DFT results

| crystal | system | theory | remark | ΔEB(O 1s, initial state) with respect to the pristine-film O average [eV] | initial-state O 1s core-level binding energy shift relative to the same atom in the defect-free structure [eV] |
|---|---|---|---|---|---|
| amorphous In-Zn-O with In:Zn = 1:2 | O atom (bonded to 3 In and 1 Zn; 2.65 Å from the defect) at an O vacancy holding one H (charge +1; as H on metal; the missing O was bonded to 1 In and 2 Zn; nearest metals Zn at 1.9 Å, In at 2.0 Å, Zn at 2.0 Å, In at 3.2 Å and Zn at 3.3 Å) | r2SCAN | not checked against measurements; a learned potential made the glass; without the cell's charged background, about 0.2 eV higher per unit of positive charge; with the core hole its sign may differ | 0.39 | 0.27 |
| amorphous Ga-Zn oxide (Ga:Zn = 2:1) | O atom (bonded to 2 Ga and 1 Zn; 2.38 Å from the defect) at an O vacancy holding two H (charge 0; as two H on metals; the missing O was bonded to 3 Ga; nearest metals Ga at 1.6 Å, Ga at 2.2 Å, Ga at 3.1 Å, Zn at 3.2 Å and Ga at 3.3 Å) | r2SCAN | not checked against measurements; a learned potential made the glass; with the core hole its sign may differ | -0.02 | 0.30 |
| amorphous In2O3 | O atom (bonded to 4 In; 2.95 Å from the defect) at interstitial H (charge -1; as a hydroxyl; nearest metals In at 2.6 Å, In at 2.7 Å, In at 3.0 Å, In at 3.1 Å and In at 3.2 Å) | r2SCAN | not checked against measurements; a learned potential made the glass; it may ionize in a larger cell; metals trap two of the electrons, and in HSE06 such forms are almost never as stable as charge +1; includes a lasting rearrangement of the glass; without the cell's charged background, about 0.2 eV higher per unit of positive charge; with the core hole its sign may differ | 0.41 | -0.38 |
| amorphous In-Zn-O with In:Zn = 1:3 | O atom (bonded to 4 Zn; 3.94 Å from the defect) at interstitial H (charge +1; as a hydroxyl; nearest metals Zn at 2.4 Å, Zn at 2.5 Å, Zn at 2.5 Å, Zn at 2.5 Å and In at 2.6 Å) | r2SCAN | not checked against measurements; a learned potential made the glass; without the cell's charged background, about 0.2 eV higher per unit of positive charge; with the core hole its sign may differ | 0.50 | 0.08 |
| amorphous In-Ga-Zn-O (In:Ga:Zn = 2:1:3) | O atom (bonded to 2 In, 1 Ga and 1 Zn; 3.08 Å from the defect) at interstitial H (charge -1; as a hydroxyl; nearest metals Zn at 2.4 Å, Ga at 2.5 Å, In at 2.7 Å, In at 2.7 Å and In at 2.7 Å) | r2SCAN | not checked against measurements; a learned potential made the glass; metals trap two of the electrons, and in HSE06 such forms are almost never as stable as charge +1; includes a lasting rearrangement of the glass; without the cell's charged background, about 0.2 eV higher per unit of positive charge; with the core hole its sign may differ | 0.53 | 0.09 |
| amorphous In-Ga-Zn-O (In:Ga:Zn = 3:1:2) | O atom (bonded to 3 Ga; 2.70 Å from the defect) at an O vacancy holding one H (charge -1; as H on metal; the missing O was bonded to 2 In and 1 Ga; nearest metals Ga at 1.8 Å, In at 2.2 Å, In at 2.4 Å, Ga at 3.4 Å and Zn at 3.5 Å) | r2SCAN | not checked against measurements; a learned potential made the glass; it may ionize in a larger cell; metals trap two of the electrons, and in HSE06 such forms are almost never as stable as charge +1; without the cell's charged background, about 0.2 eV higher per unit of positive charge; with the core hole its sign may differ | 0.58 | -0.23 |
| amorphous In-Ga-Zn-O (In:Ga:Zn = 4:2:3) | O atom (bonded to 2 In, 1 Ga and 1 Zn; 3.70 Å from the defect) at an O vacancy (charge +2; the missing O was bonded to 2 In and 2 Ga; nearest metals Ga at 2.3 Å, In at 2.3 Å, Ga at 2.6 Å, In at 2.6 Å and In at 3.4 Å) | r2SCAN | not checked against measurements; a learned potential made the glass; without the cell's charged background, about 0.2 eV higher per unit of positive charge; with the core hole its sign may differ | -0.32 | 0.10 |
| amorphous In-Ga-Zn-O (In:Ga:Zn = 1:2:1) | O atom (bonded to 2 In, 1 Ga and 1 Zn; 3.20 Å from the defect) at an O vacancy holding one H (charge -1; as H on metal; the missing O was bonded to 2 In and 1 Ga; nearest metals Ga at 1.6 Å, In at 1.9 Å, In at 2.3 Å, In at 3.2 Å and Zn at 3.3 Å) | r2SCAN | not checked against measurements; a learned potential made the glass; metals trap two of the electrons, and in HSE06 such forms are almost never as stable as charge +1; without the cell's charged background, about 0.2 eV higher per unit of positive charge; with the core hole its sign may differ | 0.02 | -0.12 |